DFT results

When Cu3Ga (Fm-3m) is calculated with r²SCAN, the E_form is -0.09 eV atom⁻¹.
When W2PtAl3 (R-3m) is calculated with WC (remark: doubtful: it includes the strain energy of another functional's geometry), the E_form is -0.29 eV atom⁻¹.